Simulation summary

At the PBEsol level, the band of the O-H stretch of weakly hydrogen-bonded OH bonded to Si (one mode per cell) at the reacting site before the step O-H* + O-Ru(C5H5)* → (O)2Ru* + CpH (earlier: RuCp2 binds at O-H and loses Cp as CpH) on OH-terminated amorphous SiO2 (4.1 OH nm⁻²) (1.5 nm² supercell) (remark: not checked against measurements; one small patch, and a learned potential made the glass) shows an IR intensity per cell with the field normal to the surface of 0.0 km/mol.
At the PBEsol level, the band of the Ge-H stretch of GeH3 bonded to Ge (one mode per cell) at the reacting site after the step Ge2H6(g) → GeH3* + GeH3* (at two bonded surface atoms (bare Si and bare Ge)) on otherwise H-covered Si(110) (1.3 nm² cell) (remark: not checked against measurements; the product may have lower forms; rough, from few k-points) shows an IR band intensity per simulation cell (sum over both field directions parallel to the surface) of 220 km/mol.
At the rev-vdW-DF2 level, the band of the bend of OH bonded to Ga and Si (the lower in wavenumber of 2 such; one mode per cell) at the reacting site after the step O-SiH2(NHtBu)* + H2O → O-SiH2(OH)* + tBuNH2 (earlier: SiH2(NHtBu)2 binds at O-H and loses NHtBu as tBuNH2) on amorphous InGaZnO4 with 6.9 OH per nm² (1.2 nm² cell) (remark: not checked against measurements; one small patch, and a learned potential made the glass; the product may have lower forms; less sure, as it couples to atoms that were held) shows an IR intensity per cell with the field normal to the surface of 0.9 km/mol.
According to PBEsol, the band of the C-O stretch of CO bonded to Ru (the higher in wavenumber of 2 such; one mode per cell) at the reacting site after the step Ru(dmbd)(CO)3 → Ru(dmbd)(CO)2* + CO (dmbd = 2,3-dimethylbutadiene) on hydroxylated α-Al2O3(0001), with 15.3 bridging OH per nm² (1.4 nm² cell) (remark: not checked against measurements; the product may have lower forms) has an IR intensity per cell with the field normal to the surface of 5.6 km/mol.
At the PBEsol level, the band of the S-H stretch of weakly hydrogen-bonded SH bonded to Ge (one mode per cell) at the reacting site after the step S-H* + MoO2Cl2 → S-MoO2Cl* + HCl on dimerized Ge(100)-(2×1) slab with one Ge–SH and one Ge–H bond per dimer (all Ge–SH on the same side of the row) (1.3 nm² supercell) (remark: not checked against measurements; the product may have lower forms) shows an IR intensity per cell with the field normal to the surface of 0.1 km/mol.
At the PBEsol level, the band of the bend of OH bonded to two Hf (mixed with the symmetric Hf-O stretch of OH bonded to two Hf; the 7th highest in wavenumber of 7 such; one mode per cell) at the reacting site after the step O-HfCl3* + H2O → O-HfCl2(OH)* + HCl (earlier: HfCl4 binds at O-H and loses Cl as HCl) on OH-terminated amorphous HfO2 (6.7 OH nm⁻²) (1.2 nm² supercell) (remark: not checked against measurements; one small patch, and a learned potential made the glass; the product may have lower forms; rough, from few k-points) shows an IR band intensity per simulation cell (sum over both field directions parallel to the surface) of 160 km/mol.
According to rev-vdW-DF2, the band of the antisymmetric C-H stretch of CH3 bonded to Al (2 modes per cell) at the reacting site after the step AlMe3 → AlMe2* + Me* on bare Mo(110) (1.1 nm² cell) (remark: not checked against measurements; the product may have lower forms) has an IR intensity per cell with the field normal to the surface of 0.7 km/mol.
According to r2SCAN+rVV10, the band of the rock of CH3 bonded to three Ru (mixed with the torsion of CH3 bonded to three Ru; the higher in wavenumber of 2 such; one mode per cell) at the reacting site after the step SiMe3* → SiMe2* + Me* (earlier: SiMe3(NMe2) dissociates at its bond to NMe2) on bare Ru(0001) (1.0 nm² cell) (remark: not checked against measurements; the product may have lower forms) has an IR intensity per cell with the field normal to the surface of 0.0 km/mol.
At the r2SCAN+rVV10 level, the band of the C-H stretch of CH3 bonded to N (the highest in wavenumber of 6 such; one mode per cell) at the reacting site after the step Hf(NMe2)4 → Hf(NMe2)3* + NMe2* on bare AlN(10-10) (0.9 nm² cell) (remark: not checked against measurements; the product may have lower forms) shows an IR intensity per cell with the field normal to the surface of 0.6 km/mol.
At the r2SCAN+rVV10 level, the band of the La-O stretch of O bonded to La and Mo (mixed with the Mo-O stretch of O bonded to three La and Mo; the higher in wavenumber of 2 such; one mode per cell) at the reacting site after the step MoO2Cl2 → MoO2Cl* + Cl* on bare hexagonal La2O3(0001) (1.2 nm² supercell) (remark: not checked against measurements; the product may have lower forms) shows an IR intensity per cell with the field normal to the surface of 47 km/mol.
At the PBEsol level, the band of the antisymmetric N-H stretch of weakly hydrogen-bonded NH2 bonded to Si (3 modes per cell) at the reacting site before the step N-H* + RuCp2 → N-Ru(C5H5)* + CpH on β-phase Si3N4 (0001) surface with areal densities of 6.0 NH2/nm² and 6.0 NH/nm² (1.5 nm² supercell) (remark: not checked against measurements; rough, from few k-points) shows an IR band intensity per simulation cell (sum over both field directions parallel to the surface) of 110 km/mol.